First-principles data

BEEF-vdW predicts that a neutral Bi vacancy in Sr2Au3Bi (Fmmm) (36-atom cell) has a density of states N(E) averaged over approximately E_F ± 0.4 eV of 0.393 states/eV per atom. optB88-vdW predicts that Pb at the In position in AuIn intermetallic (P63/mmc, hexagonal) (sublattice concentration 1/16) has a density of states N(E) averaged over approximately E_F ± 0.4 eV of 0.378 states/eV per atom. PBEsol predicts that a neutral vacancy on the Zn sublattice in Ag4Zn2Al intermetallic (Cmmm, orthorhombic) (calculated in a cell of 28 atoms) (remark: doubtful) has a density of states N(E) averaged over approximately E_F ± 0.4 eV of 0.302 states/eV per atom. r²SCAN+D3(BJ)-ATM predicts that MgLa3Pt2AuIn2 (Amm2) has a density of states N(E) averaged over approximately E_F ± 0.4 eV of 0.609 states/eV per atom. PBEsol predicts that Hf7C2N5 (I4/mmm, tetragonal) has a density of states N(E) averaged over approximately E_F ± 0.4 eV of 0.247 states/eV per atom. LAK gives Sc4Pd4SnPb intermetallic (P4/m, tetragonal) a density of states N(E) averaged over approximately E_F ± 0.4 eV of 0.462 states/eV per atom. r²SCAN+rVV10 gives Ti3Ta3C4Si2 (P-3m1) a density of states N(E) averaged over approximately E_F ± 0.4 eV of 0.328 states/eV per atom. HSE06 predicts that O at the C position (next to 3 Al and 3 Ti) in Al4Ti3C6 (aluminum titanium carbide) (R-3m, rhombohedral) (4.17% O-doped) has a density of states N(E) averaged over approximately E_F ± 0.4 eV of 0.113 states/eV per atom.